r2SCAN run on BaAg2In5 (space group Immm, No. 71), (100) surface plane, BaAg2In5 termination above BaAg2In5 finished: surface energy per unit area = 0.59 J/m2
r2SCAN run on ScSnO2 (space group R-3m), (0001) surface, ending in half a plane of Sn over O finished: surface energy per unit area = 0.77 J/m2
r2SCAN run on RhBe (space group Pm-3m), (111) surface, ending in half a plane of Rh over Be finished: surface energy per unit area = 2.81 J/m2
r2SCAN run on FeNi (space group C2/m), (20-1) surface, ending in Ni over Fe finished: surface energy per unit area = 2.58 J/m2
r2SCAN run on Ti2Cu3 (space group I4/mmm, No. 139), (001) surface plane, Cu termination above Ti finished: surface energy per unit area = 1.99 J/m2
r2SCAN+U run on MnPdTeO6 (space group P-31c, No. 163), (0001) surface plane, half a layer of Mn termination above 3 O finished: surface energy per unit area = 0.76 J/m2
r2SCAN run on cobalt diarsenide (space group P21/c, No. 14), (001) surface plane, As termination above As and Co finished: surface energy per unit area = 1.13 J/m2
r2SCAN run on Ca5In2N4 (space group Cmce, No. 64), (001) surface plane, In termination above Ca finished: surface energy per unit area = 0.86 J/m2
r2SCAN run on DyFe2SiC (space group Cmcm, No. 63), (100) surface plane, DyFe2SiC termination above DyFe2SiC finished: surface energy per unit area = 2.26 J/m2
r2SCAN run on LaPt2Si2 (space group P4/nmm), (100) surface, ending in LaPt2Si2 over LaPt2Si2 finished: surface energy per unit area = 1.27 J/m2
r2SCAN run on ScFe4Al (space group F-43m), (100) surface, ending in half a plane of Sc over 2 Fe finished: surface energy per unit area = 2.12 J/m2
r2SCAN run on MgPdSi (space group P21/c, No. 14), (010) surface plane, MgPdSi termination above MgPdSi finished: surface energy per unit area = 1.16 J/m2